Simulation summary

Crystal & Space group & lab value & Theory & Result \\
\hline
TaSn2 & I4/mcm & - & r2SCAN meta-GGA & density of states at the Fermi level with spin-orbit coupling 0.60 per eV per atom \\
LaCo2Si & Cmcm & - & r2SCAN meta-GGA & spontaneous magnetization 0.064 T; spin polarisation P(E$_{F}$) -25 % \\
Na2BeSnF6 & P1 & - & r2SCAN meta-GGA & V/N 13.9 A^3/atom \\
orthorhombic K & No. 63 & K (bcc, Im-3m): plasma energy 3.72 eV (optical) & r2SCAN meta-GGA & unscreened plasma energy of the conduction electrons 4.24 eV; ħω of the lowest plasmon 3.75 eV; quasi-static Q$_{LSPR}$ (−ε$_{1}$/ε$_{2}$) at 633 nm 12; solar-weighted absorptance of an optically thick sample 8 %; daylight transmission at 10 nm thickness 94 %; hyperbolic bandwidth 0.00 eV \\